formula  symmetry  system  measured  theory  energy of formation [eV/atom]
AlNb2C MAX phase  -  -  -  r2SCAN  -0.60
AgBaSb  P4/nmm  -  -  r²SCAN+rVV10  -0.83
Ba2LaSc2NbO9  P321  no spin  -  r2SCAN  -3.52
Ti2Ta3P3  P63/mcm  -  -  r2SCAN  -0.94
Sc5Lu6TlO18  P21/c  -  -  HSE06  -3.38
Bi2Pb2O4S  P2/m  -  -  rev-vdW-DF2  -1.02
BaGaAl  P-6m2  -  -  r2SCAN  -0.44
BaSe  P63/mmc  -  BaSe (Fm-3m): formation enthalpy = -89 kcal/mol (298.15 K)  r²SCAN+rVV10  -2.32
CaSnF6  R-3  -  -  r²SCAN+rVV10  -3.35
AgKSe  P4/nmm  -  -  rev-vdW-DF2  -0.68
Tl2OsFeSc4  P4/mmm  non-spin-polarized  -  r2SCAN  -0.31
Lu3GaO6  P21/c  -  -  HSE06  -3.15
BaSiO3  Cmc21  -  BaSiO3 (P212121): formation enthalpy = -1623.6 kJ/mol, or -3.3655 eV/atom (298 K)  PBE0  -3.10
BrCl  Cmcm  -  -  r²SCAN+rVV10  -0.13
GaTi3  Pm-3n  -  -  PBE  -0.31
Pb2TeBr2  R-3m  -  -  rev-vdW-DF2  -0.68